DFT results

a-In–Ga–Zn–O with cation ratio In:Ga:Zn = 1:3:6, Zn atom (bonded to 5 O; to 4 O without the defect; 3.95 Å from the defect) at an O vacancy holding one H (charge -1; as H on metal; the missing O was bonded to 1 In, 1 Ga and 1 Zn; nearest metals Ga at 2.1 Å, Zn at 2.3 Å, Zn at 3.1 Å, In at 3.4 Å and Zn at 3.5 Å) by HSE06 on r²SCAN geometries (remark: such values missed their lab check; a learned potential made the glass; it may ionize in a larger cell; metals trap two of the electrons, and in HSE06 such forms are almost never as stable as charge +1) => electric quadrupole interaction constant C_Q(⁶⁷Zn) -20.4 MHz
single Ru atom adsorbed on a pseudomorphic Pt single layer on Ru(0001) by PBEsol (remark: the same calculation in r2SCAN+rVV10 missed its lab check on metal adatoms; the added element's arrangement is assumed) => adatom binding energy relative to the free atom (negative = bound) -4.327 eV
gaseous CuMe, name: methylcopper by B2GP-PLYP-D3(BJ)//ωB97X-D3(BJ) (remark: not checked against measurements) => ionization energy without geometry relaxation 8.82 eV, adiabatic IE 8.70 eV, vertical electron affinity 0.31 eV, adiabatic electron affinity 0.34 eV, anion VDE 0.38 eV
aniline adsorbed on Si0.5Ge0.5(100)-(2×1), with one Cl on each dimer atom, coverage 0.82 per nm², intact by r²SCAN+rVV10 (remark: one random arrangement of the alloy) => slab deformation energy 1.49 eV, ΔE_def of the adsorbate 0.13 eV, adsorbate-surface interaction energy relative to the deformed fragments -2.08 eV, nonlocal vdW term of the adsorption energy -0.45 eV
β-phase Si3N4 (0001) surface with areal densities of 6.0 NH2/nm² and 6.0 NH/nm², band of the Si-N stretch of NH2 bonded to Si (mixed with the motion of the slab's own bonds; 2 modes per cell) at the reacting site before the step N-H* + HfCp(NMe2)3 → N-Hf(C5H5)(NMe2)2* + HNMe2, in-plane cell area of 1.5 nm² by r²SCAN+rVV10 (remark: not checked against measurements) => infrared intensity I_⊥ (per cell, field perpendicular to the surface plane) 45 km/mol
MoO2Cl2 on bare TiO2 anatase (101), molecular adsorbate, areal density 0.86 nm⁻² by r²SCAN+rVV10 (remark: partly dissociated, with a bond stretched by over 18%) => shortest adsorbate–surface Cl–Ti distance 2.46 angstrom, shortest adsorbate–surface O–Ti distance 2.17 angstrom, shortest adsorbate–surface Mo–O distance 1.91 angstrom, largest-magnitude change in Mo-Cl bond length on adsorption (signed) 0.454 angstrom, largest-magnitude change in Mo-O bond length on adsorption (signed) 0.073 angstrom
gas-phase reaction WCl5 + HI → WCl4I + HCl by ωB97M-V//ωB97X-D3(BJ) (remark: this method missed its lab check on transition metals' reaction enthalpies; strong spin-orbit coupling is left out) => ΔH_rxn at 298 K -0.3 kJ mol⁻¹, Gibbs free energy change for the reaction at 100 °C and 1 bar -1.5 kJ mol⁻¹, Gibbs free energy change for the reaction at 200 °C and 1 bar -1.7 kJ mol⁻¹, Gibbs free energy change for the reaction at 300 °C and 1 bar -2.0 kJ mol⁻¹, Gibbs free energy change for the reaction at 400 °C and 1 bar -2.3 kJ mol⁻¹
wurtzite-structure AlN containing 4.17 at.% beryllium and 4.17 at.% zirconium relative to total cations, zero pressure, one Al44Be2Zr2N48 SQS by LDA (remark: the same calculation in r2SCAN+rVV10 missed its lab check) => electromechanical coupling coefficient k_t² 9.6 %
amorphous InGaZnO4 of low density (5.24 g/cm³), O atom (bonded to 1 Ga and 2 Zn; 3.43 Å from the defect) at an O vacancy (charge 0; the missing O was bonded to 1 In and 3 Zn; nearest metals Zn at 1.8 Å, In at 1.9 Å, Zn at 2.3 Å and Zn at 2.7 Å) by r2SCAN (remark: not checked against measurements; a learned potential made the glass; with the core hole its sign may differ) => initial-state contribution to the O 1s binding energy shift from the average over O atoms in the defect-free film -0.05 eV, initial-state contribution to the O 1s binding energy shift, referenced to the same atom with no defect present -0.10 eV
wurtzite-structure (B4) CoO(0001) with 5.7 bridging OH per nm², standing in for the native oxide of cobalt, reaction MoCl5 → MoCl4* + Cl*, A = 1.40 nm² per cell by rev-vdW-DF2//r²SCAN+rVV10 (remark: not checked against measurements; its electronic state is in doubt; other bonds change too; this method nearly closes the oxide's gap) => E(adsorbed products) − E(separated reactants), with the surface annealed -3.93 eV
a free-standing (001) film of 6 cation layers cut from β (C2/m) Ga2O3, indexed on a 12.2 × 3.0 × 5.8 Å cell, 2×1 cell, with 1 NH3 taken up on each face per 37 Å² cell by r²SCAN+rVV10 (remark: not checked against measurements) => surface stress along the 6.08 Å cell edge (tensile positive) 2.16 N/m, surface stress perpendicular to the 6.08 Å cell edge (tensile positive) -1.61 N/m, abs. shear surface stress (along the 6.08 Å cell axis) 0.02 N/m
a-In–Ga–Zn–O with cation ratio In:Ga:Zn = 4:1:1, In atom (bonded to 6 O at 2.15 to 2.25 Å), sample 4, generated by quenching, no defect introduced by r²SCAN with semicore states (remark: such values missed their lab check, which had only other elements; a learned potential made the glass) => ¹¹⁵In nuclear quadrupole coupling constant (C_Q) -149 MHz